* a Ga dangling bond (backed by three N) with added SH near the interface of Al2O3 on Al0.25Ga0.75N(0001), 0.8 Å into the Al0.25Ga0.75N from interface 1, the Ga face, (0001), of Al0.25Ga0.75N against Al2O3: TASK (remark: one site in one model; one charge is only metastable; the glass itself may hold the carrier; a lower structure may be missing; the passivant also bonds to other atoms; the passivant doesn't stay bonded at the defect; the defect moves or rebonds away from this site; a nearby site is lower; a lower state of another sort isn't counted; its depth differs with its charge; the same calculation in HSE06 missed its lab check) transition level above valence band of Al0.25Ga0.75N (+2/+1) -0.01 eV
* Al vacancy near the interface of Si₃N₄ on the polar faces of Al₀.₂₅Ga₀.₇₅N, 3.9 Å into Al₀.₂₅Ga₀.₇₅N from interface 2, N-face Al₀.₂₅Ga₀.₇₅N (0001̄) / Si₃N₄, 4-fold N coordination: TASK (remark: one site in one model; a nearby site is lower; a lower state of another sort isn't counted; the same calculation in HSE06 missed its lab check) transition level above valence band of Al0.25Ga0.75N (-1/-2) 1.61 eV